* YScInN₃ in P3m1, No. 156, -2.25% (101̄0) biaxial strain: DD-RSH-CAM computed smallest direct gap 3.166 eV
* CdSnZn₂Te₄ in I4̄, No. 82, +1.5% axial strain along [001] at fixed cross-section: r²SCANh computed smallest direct gap 1.931 eV, total energy per atom referenced to zero strain 1.064 meV atom⁻¹, uniaxial stress (+ tensile, − compressive) 0.665 GPa
* NbTe₂Br₂ in P1̄, No. 2, +4.5% (001) biaxial strain: M06-HF computed smallest direct gap 6.023 eV
* LaPbO₂Br in I4mm, No. 107: DFT-r2SCAN computed smallest direct gap 3.668 eV
* Ca₂In₃GaTe₈ in Pm, No. 6: DFT-r2SCAN computed smallest direct gap 1.320 eV
* Pb₃HgSe₂Te₂ in R3̄m, No. 166: DFT-HSE06 computed smallest direct gap 1.058 eV
* LaLuCu₂O₄ in P3̄m1, No. 164: DFT-r2SCAN computed smallest direct gap 2.926 eV
* TiSnS₄ in P3̄m1, No. 164, +0.75% (0001) biaxial strain: rev-vdW-DF2 computed smallest direct gap 0.521 eV
* Cu₂GaAlSeS₃ in P1, No. 1: GAM computed smallest direct gap 1.308 eV
* B4 magnesium selenide, +1.2% (112̄0) biaxial strain: mBJ computed smallest direct gap 3.990 eV; vs observed: unstrained MgSe (zincblende, F-43m): band gap 4.0 eV
* ordered Ga₀.₇₅Al₀.₂₅Sb in P4̄3m, No. 215, under 2 GPa: r²SCANh computed smallest direct gap 1.301 eV
* ScGa2AlN4 in Amm2, +1.5% uniaxial strain along [100], other dimensions held: DD-RSH-CAM computed smallest direct gap 4.125 eV
* sodium diselenide in P6₃/mmc, No. 194: PBE0 computed smallest direct gap 2.114 eV
* LiZn₂InO₄ in I4̄2m, No. 121: GW (G0W0 from HSE06) computed smallest direct gap 3.287 eV
* LiLuNiSn in F4̄3m, No. 216, -2% (001) biaxial strain: DFT-HSE06 computed smallest direct gap 1.097 eV, total energy per atom referenced to zero strain 7.809 meV atom⁻¹, mean in-plane stress (negative in compression) -3.866 GPa
* HfSnO₄ in Pmn2₁, No. 31: DSH computed smallest direct gap 3.459 eV